Simulation summary

compound & system & method & remark & result \\
\hline
amorphous In-Ga oxide (In:Ga = 2:1) & O atom (neighbours Ga at 1.90 Å (which has 6 O), Ga at 1.93 Å (5 O), In at 2.06 Å (6 O)), defect-free, quenched sample 2, 1 eV broadening, energy scale calibrated to ZnO's measured peak & r²SCAN with a full core hole & not checked against measurements; a learned potential made the glass & O K-edge XAS peak cross-section (1st of 3 peaks) 0.99 Mb; O K-edge XAS peak cross-section (peak 2 of 3) 0.79 Mb; oxygen K-edge X-ray absorption cross section at peak 3 of 3 0.87 Mb \\
thermal ALD of nickel on Ni(111) from bis(ethylcyclopentadienyl)nickel(II), then H$_{2}$ & doses: 10 Pa for 2 s then 100 Pa for 10 s, with 5 s purges & a mean-field microkinetic model on r²SCAN+rVV10//rev-vdW-DF2 (worse than guessing on published processes) & this model missed its lab check; the model has no sink for the precursor's carbon, so any that stays limits growth; no growth of Ni; that may be false, as this functional puts deposition too far uphill & net Ni GPC at 100 °C 0.00 atoms/nm²; net Ni GPC at 200 °C 0.00 atoms/nm²; net Ni GPC at 300 °C 0.00 atoms/nm² \\
hafnon (hafnium silicate) & La–Si complex (La$_\text{Hf}$–Si$_\text{Hf}$), in its lowest form at each charge & r2SCAN & the supercell may bias an open shell's anisotropy; not checked against measurements & dE_f/dε_∥ ((001) biaxial strain, tension positive, charge state -2, E$_{F}$ = E$_{VBM}$) -424 meV/%; lowest slope of formation energy vs. tensile strain among defect orientations, uniaxial stress along [100], charge -2, Fermi level at the valence band maximum -203 meV/%; max ∂E$_{form}$/∂ε for [100] uniaxial stress, tension positive, maximum taken over orientations, charge state q = -2, ε$_{F}$ = VBM -200 meV/% \\
amorphous In-Zn-O with In:Zn = 1:3 & Zn atom (bonded to 4 O; 3.49 Å from the defect) at an O vacancy (charge +2; the missing O was bonded to 2 In and 1 Zn; nearest metals In at 2.4 Å, In at 2.4 Å, Zn at 2.7 Å, Zn at 3.0 Å and Zn at 3.4 Å) & LAK on r²SCAN geometries & such values missed their lab check; a learned potential made the glass & zinc-67 quadrupolar coupling C_Q -22.3 MHz \\